Computed values

At the r2SCAN+rVV10 level, tetragonal (P42/nmc) HfO2 co-doped with 6.25 at.% Al and 6.25 at.% Ta (cation basis) (stress-free, Hf28Al2Ta2O64 SQS supercell, one configuration) (remark: not checked against measurements; the tetragonal cell is distorted, and is tetragonal only on average) shows a smallest pseudocubic lattice constant of 5.026 Å, a length of the middle pseudocubic axis of 5.063 Å and a longest pseudocubic lattice parameter of 5.221 Å.
According to HSE06, monoclinic (P21/c) ZrO2 with S on 3.12% of the anion sites (stress-free, Zr32O62S2 cell) (remark: not checked against measurements) has a smallest pseudocubic lattice constant of 5.164 Å, a length of the middle pseudocubic axis of 5.263 Å and a longest pseudocubic lattice parameter of 5.273 Å.
At the HSE06 level, baddeleyite-type (P21/c) ZrO2 with Y substituting 6.25% of the cations, dopant-compensating vacancies on 1.56% of the O sites and additional uncompensated vacancies on 3.12% of the O sites (stress-free, Zr30Y2O61 SQS supercell, one configuration) (remark: not checked against measurements) shows a smallest pseudocubic lattice constant of 5.180 Å, a length of the middle pseudocubic axis of 5.194 Å and a longest pseudocubic lattice parameter of 5.336 Å.
According to r2SCAN, O-deficient, Pr-doped monoclinic ZrO2 (P21/c), 6.25% of cation sites holding Pr and 1.56% of O sites empty for charge neutrality (stress-free, Zr30Pr2O63 SQS supercell, one configuration) (remark: not checked against measurements) has a smallest pseudocubic lattice constant of 5.177 Å, a length of the middle pseudocubic axis of 5.262 Å and a longest pseudocubic lattice parameter of 5.345 Å.
According to r2SCAN, monoclinic (P21/c) HfO2 with uncompensated vacancies on 6.25% of the O sites (stress-free, Hf32O60 cell) (remark: not checked against measurements) has a smallest pseudocubic lattice constant of 5.104 Å, a length of the middle pseudocubic axis of 5.183 Å and a longest pseudocubic lattice parameter of 5.262 Å.
At the HSE06 level, Nb:ZrO2, tetragonal P42/nmc, 12.5% cation-site substitution with 3.12% cation-site vacancies as charge compensation (stress-free, Zr27Nb4O64 SQS supercell, one configuration) (remark: not checked against measurements; the tetragonal cell is distorted, and is tetragonal only on average) shows a smallest pseudocubic lattice constant of 5.056 Å, a length of the middle pseudocubic axis of 5.072 Å and a longest pseudocubic lattice parameter of 5.236 Å.
According to PBEsol, antipolar orthorhombic (Pbca) HfO2 with Ta on 3.12% of the cation sites and N on 1.56% of the anion sites (stress-free, one quasi-random Hf31TaO63N cell) (remark: not checked against measurements) has a smallest pseudocubic lattice constant of 4.988 Å, a length of the middle pseudocubic axis of 5.045 Å and a longest pseudocubic lattice parameter of 5.214 Å.
At the PBEsol level, O-deficient, Al-doped monoclinic HfO2 (P21/c), 6.25% of cation sites holding Al and 1.56% of O sites empty for charge neutrality (epitaxially strained to the (111) plane of the polar phase at -1% biaxial strain, in its own lowest-energy orientation, single Hf30Al2O63 SQS) (remark: not checked against measurements; the monoclinic phase is strongly distorted) shows a smallest pseudocubic lattice constant of 5.027 Å, a length of the middle pseudocubic axis of 5.116 Å and a longest pseudocubic lattice parameter of 5.328 Å.
At the r2SCAN level, Hf0.5Zr0.5O2 in the monoclinic P21/c phase with cation-site fractions of 6.25% Y and 6.25% Sc and a compensating O-site vacancy fraction of 3.12% (stress-free, Hf14Zr14Y2Sc2O62 SQS supercell, one configuration) (remark: not checked against measurements) shows a smallest pseudocubic lattice constant of 5.179 Å, a length of the middle pseudocubic axis of 5.195 Å and a longest pseudocubic lattice parameter of 5.337 Å.
According to r2SCAN+rVV10, t-ZrO2:La (P42/nmc) with 18.8% La on the cation sublattice and 4.69% charge-compensating V_O on the O sublattice (stress-free, Zr26La6O61 SQS supercell, one configuration) (remark: not checked against measurements; the tetragonal cell is distorted, and is tetragonal only on average; nearer to cubic than to tetragonal) has a smallest pseudocubic lattice constant of 5.199 Å, a length of the middle pseudocubic axis of 5.209 Å and a longest pseudocubic lattice parameter of 5.232 Å.
At the LDA level, O-deficient, Sr-doped monoclinic ZrO2 (P21/c), 6.25% of cation sites holding Sr and 3.12% of O sites empty for charge neutrality (epitaxially strained to the (001) plane of the polar phase at +2% biaxial strain, in its own lowest-energy orientation, single Zr30Sr2O62 SQS) (remark: not checked against measurements) shows a smallest pseudocubic lattice constant of 5.122 Å, a length of the middle pseudocubic axis of 5.131 Å and a longest pseudocubic lattice parameter of 5.338 Å.
At the r2SCAN+rVV10 level, monoclinic Hf0.5Zr0.5O2 (P21/c) alloyed with Al and Nb at 12.5% and 12.5% of the metal sites, respectively (stress-free, Hf12Zr12Al4Nb4O64 SQS supercell, one configuration) (remark: not checked against measurements) shows a smallest pseudocubic lattice constant of 5.052 Å, a length of the middle pseudocubic axis of 5.080 Å and a longest pseudocubic lattice parameter of 5.295 Å.